Simulation summary

low-density amorphous InGaZnO4 (4.75 g/cm³), O atom (neighbours Ga at 1.82 Å (which has 3 O), Zn at 1.94 Å (4 O), In at 2.07 Å (5 O); 2.84 Å from the defect) at an O vacancy (charge 0; the missing O was bonded to 2 In and 1 Ga; nearest metals In at 1.7 Å, Ga at 1.7 Å, In at 1.8 Å, Zn at 3.4 Å and In at 3.8 Å), broadening of 1 eV, energy axis shifted so the ZnO peak matches experiment; r2SCAN with half a core hole (remark: not checked against measurements; a learned potential made the glass); O K-edge absorption cross section at the 1st of 2 peaks: 1.15 Mb; σ_peak (O K-edge, 2nd of 2 peaks): 0.59 Mb
amorphous phase of In-Ga-Zn-O with 5:1:6 cation stoichiometry, O atom (neighbours Zn at 2.01 Å (which has 4 O), Zn at 2.04 Å (4 O), In at 2.09 Å (5 O), In at 2.12 Å (6 O)), defect-free, melt-quenched sample 4, broadened by 1 eV, energy scale aligned to the experimental peak of ZnO; r2SCAN with half a core hole (remark: not checked against measurements; a learned potential made the glass); O K-edge absorption cross section at the 1st of 4 peaks: 1.01 Mb; σ_peak (O K-edge, 2nd of 4 peaks): 0.82 Mb; σ_peak (O K-edge XAS, peak 3 of 4): 0.82 Mb; O K-edge absorption cross section at the 4th of 4 peaks: 0.53 Mb
amorphous phase of In-Ga-Zn-O with 1:1:4 cation stoichiometry, O atom (neighbours Zn at 1.93 Å (which has 4 O), Zn at 1.96 Å (4 O), Zn at 1.97 Å (4 O), Zn at 2.03 Å (4 O)), defect-free, quenched sample 4, rearranged to a lower-energy structure, broadened by 1 eV, energy axis aligned to the experimental ZnO peak; r2SCAN with half a core hole (remark: not checked against measurements; a learned potential made the glass); X-ray absorption cross section at the single peak of the oxygen K edge: 1.49 Mb
amorphous phase of In-Ga-Zn-O with 1:1:2 cation stoichiometry, O atom (neighbours Ga at 1.85 Å (which has 4 O), Zn at 1.96 Å (4 O), Zn at 2.06 Å (4 O), In at 2.27 Å (6 O); 2.86 Å from the defect) at an O vacancy (charge +2; the missing O was bonded to 1 In, 1 Ga and 2 Zn; nearest metals Zn at 2.4 Å, In at 2.4 Å, Zn at 2.6 Å, Ga at 2.8 Å and Ga at 3.6 Å), broadening of 1 eV, energy axis shifted so the ZnO peak matches experiment; LAK with a full core hole on r2SCAN geometries (remark: not checked against measurements; a learned potential made the glass; includes a lasting rearrangement of the glass); O K-edge absorption cross section at the 1st of 4 peaks: 0.74 Mb; σ_peak (O K-edge, 2nd of 4 peaks): 0.88 Mb; σ_peak (O K-edge XAS, peak 3 of 4): 0.85 Mb; O K-edge absorption cross section at the 4th of 4 peaks: 0.49 Mb